Calculations on TaCoIr (Cmcm) (lattice parameters set to TaCoNi values) with DFT-r2SCAN yield a computed band-gap energy of 0.0 eV. Calculations on In$_2$HfSiO$_7$ (Cm) ([001] axis strained uniaxially by -0.8%) with DFT-r2SCAN yield a computed band-gap energy of 3.4 eV. Calculations on GaSe2 (P1) with DFT-PBEsol (remark: doubtful: this method may have relaxed the cell to another structure than the given one) yield a computed band-gap energy of 0.7 eV. Calculations on C$_5$H$_7$N$_3$O$_3$ (P2$_1$/c) (external pressure of 2 GPa) with DD-RSH-CAM yield a computed band-gap energy of 4.7 eV.